Simulation summary

one Ru adatom at the A step of Rh(111), the step with a square microfacet by transition-state theory on r²SCAN+rVV10 with PBEsol's prefactor (remark: this method missed its lab check on barriers; functionals disagree on its spin; the slab's magnetism may be an artefact) -> hopping rate per path along the step edge, at its foot, at 25 °C 23 s⁻¹, hopping rate per path along the step edge, at its foot, at 100 °C 4500 s⁻¹, hopping rate per path along the step edge, at its foot, at 250 °C 1.8e+06 s⁻¹, hopping rate per path along the step edge, at its foot, at 400 °C 5.2e+07 s⁻¹
a single Mn adatom at a close-packed step of Cu(100) by transition-state theory on PBEsol with r²SCAN+rVV10's prefactor (remark: the same calculation in r2SCAN+rVV10 missed its lab check on barriers) -> hopping rate per path along the step edge, at its foot, at 25 °C 9.1e+06 s⁻¹, hopping rate per path along the step edge, at its foot, at 100 °C 1.2e+08 s⁻¹, hopping rate per path along the step edge, at its foot, at 250 °C 2.2e+09 s⁻¹, hopping rate per path along the step edge, at its foot, at 400 °C 1.1e+10 s⁻¹